First-principles data

DFT (LDA) predicts that a sheet of Sb3AsSe6 [P21/m] (2 layers) has an ionisation energy of 5.0 eV. PBEsol+D3(BJ) gives the (010) InAl3P3As surface [Cm] (9.9 Å film) an ionisation energy of 5.5 eV. HSE06+D3 predicts that a sheet of TeAsI [P21/m] (2 layers) has an ionisation energy of 5.8 eV. MS1 predicts that a (100) film of Na3H2I (about 9 Å thick (on the ordered crystal's own axes)) has an ionisation energy of 5.0 eV. r2SCAN+rVV10 predicts that a sheet of TlCuSe [P4/nmm] (1 layer) has an ionisation energy of 3.3 eV. DFT (r2SCAN) gives a (100)-oriented surface of AcOCl (actinium oxychloride) [P4/nmm] (6.3 Å film) an ionisation energy of 5.1 eV. r2SCAN+rVV10 predicts that a sheet of MnS2 (manganese disulphide) [R-3m] (2 layers) has an ionisation energy of 6.0 eV. PBEsol+D3(BJ) predicts that the (110) BaMgH4 surface [Cmcm] (7.9 Å film) has an ionisation energy of 3.4 eV. DFT (r2SCAN) predicts that the (001) BaCuBSe3 surface [C2/m] (7.1 Å film) has an ionisation energy of 4.4 eV. DFT (r2SCAN) predicts that the (010) surface of VAlO3 [P21/m] (12.2 Å film) (remark: not the ground state) has an ionisation energy of 3.9 eV. HISS+SOC predicts that a sheet of Sr2ZnO2I2 [I4/mmm] (3 layers) has an ionisation energy of 6.7 eV. MS-B86bl predicts that a (110) film of ordered Zr0.5Ti0.5O2 (about 7 Å thick ({100} on the underlying tetragonal axes), with S for the outermost O) has an ionisation energy of 6.8 eV. DFT (r2SCAN) gives a sheet of PdP2S6 [C2] (1 layer) an ionisation energy of 6.4 eV. r2SCAN+rVV10 predicts that the (11-20) surface of TlCdCrCl6 [P312] (9.7 Å film) has an ionisation energy of 7.2 eV. DFT (PBEsol) gives the (11-20) PbSn2S3 surface [P-3m1] (4.1 Å film) an ionisation energy of 4.8 eV. DFT (LDA) gives the (100) BeCd3S4 surface [I-42m] (14.0 Å film) an ionisation energy of 6.3 eV. hybrid DFT (HSE06) gives the (100) Cs2NbSeCl5 surface [I4mm] (3.6 Å film) an ionisation energy of 6.8 eV. DFT (PBEsol) predicts that neutral Va_Bi (next to 3 I, 2 S and 1 Te) in a sheet of Bi2STeI2 (36-atom cell) (remark: doubtful) has an ionisation energy of 5.4 eV. HLE17 predicts that the (010) GaAlBAs3 surface [Cm] (7.5 Å film) has an ionisation energy of 6.3 eV. N12 predicts that a sheet of HfPt4S4Se6 [C2/m] (1 layer) has an ionisation energy of 5.5 eV. GAM gives the (100) surface of BeHg2Te3 [Cmc21] (13.1 Å film) an ionisation energy of 4.9 eV. DFT (r2SCAN) gives a (001)-oriented surface of NaCuF3 (sodium trifluorocuprate) [Pnma] (8.1 Å film) an ionisation energy of 6.6 eV. HSEsol predicts that the (010) surface of GaAl4P4As [Cm] (3.9 Å film) has an ionisation energy of 6.4 eV. DFT (r2SCAN) gives the (100) Cu2GeSeTe2 surface [Imm2] (4.2 Å film) an ionisation energy of 4.8 eV.